Computed values

amorphous HfO2 with 6.7 OH per nm², reaction OH* + BuSH → SBu* + H2O (BuSH = butanethiol), 1.19 nm² cell
functional: r²SCAN+rVV10
remark: one patch of a glass that a learned potential made
net Bader charge of the reacting Hf atom at the TS: 2.70 e
net Bader charge of the reacting H atom at the TS: 0.40 e